Computed values

compound; space group; theory; volume [Å³ per atom]
GaAlInBP4; Pm; MS0; 19.3
K2SnGeTe4; Fmm2; DFT-r2SCAN; 43.4